Computed values

ordered Mg0.5Hg0.25Zn0.25Te (P3m1, #156); PBEsol; harmonic mean of the directional hole effective masses 0.178 m0
Co1 Fe3 Mn1 (Imm2, #44), (010) face, 5.2 Å thick; HSEsol; density of electronic states g(E) within roughly 0.2 eV on either side of the Fermi level 0.309 states/eV per atom; spin polarisation in the vicinity of the Fermi level -11.99 %